With HSE06@PBE, we obtain for HfSn2O6 in I4/mmm a computed band gap of 2.18 eV.